Crystal  Space group  System  Theory  Remark  Result
SrZn₂InGa  I4mm, tetragonal  -  r2SCAN+SOC  -  DOS near E_F (about ±0.2 eV) 0.321 states/eV per atom
digallium pentatelluride  I4/m, tetragonal  tantalum replacing tellurium (3-fold site), 1 out of 20  optB88-vdW  doubtful: the moment doesn't fit the electron count, so bands are partly filled on this k-mesh  net μ_spin per cell 0.852 μ_B; max. atomic spin moment m_s 0.520 μ_B
Cd₃Hg₂SeTe₄  Imm2, orthorhombic  (1 0 0) slab, 9.1 Å thick layer  r2SCAN+D3(BJ)  -  EA 4.07 eV
Ta6NbVC4  P3m1  neutral C vacancy (site 2 of 4), 48-atom cell, from the pure elements  r2SCAN meta-GGA  -  defect formation enthalpy ΔH_f 3.14 eV